At the r2SCAN level, the (210) surface of MgIn2O4 (P4122) shows a surface energy of 1.4 J/m².
At the r2SCAN level, ScHf₅Pd₁₆Si₇(110) surface (I4mm, #107) shows a surface energy of 1.9 J/m².
At the r2SCAN level, silver antimonate(331) surface (Fd3̄m, #227) (remark: may be polar) shows a surface energy of 1.3 J/m².
According to r2SCAN, Rh₅Bi₈(100) surface (P1̄, #2) has a surface energy of 0.5 J/m².
According to r2SCAN+U+rVV10, Fe₂O(NO₃)₄(110) surface (C2, #5) has a surface energy of 0.2 J/m².
According to r2SCAN, TiMoAl₂(112) surface (I4/mmm, #139) has a surface energy of 1.7 J/m².
At the r2SCAN level, Ba₂HfTaO₆(201) surface (P4/mmm, #123) shows a surface energy of 1.3 J/m².
At the r2SCAN level, Ni₈Al₂Si(100) surface (P4/mmm, #123) shows a surface energy of 2.3 J/m².
At the r2SCAN+D4 level, Bi₃O₂S₂I(112) surface (I4mm, #107) shows a surface energy of 0.5 J/m².
At the r2SCAN level, Mg₃Pt₅B(213̄1) surface (P6₃/mcm, #193) shows a surface energy of 1.1 J/m².
At the r2SCAN level, Ta₃BeB₅(111) surface (Amm2, #38) shows a surface energy of 2.4 J/m².
According to r2SCAN, TiWC₂(101̄1) surface (P6₃/mmc, #194) has a surface energy of 3.1 J/m².
At the r2SCAN level, Ba₁₅GdMnSc₁₅O₄₀(001) surface (P1, #1) shows a surface energy of 1.0 J/m².
At the r2SCAN+rVV10 level, the (10-10) surface of AcI3 (P63/m) shows a surface energy of 0.2 J/m².
According to r2SCAN, W₃CoB₃(113) surface (Cmcm, #63) (no spin) has a surface energy of 3.2 J/m².
According to r2SCAN, the (011) surface of LiBiO3 (Pnna) (remark: may be polar) has a surface energy of 0.9 J/m².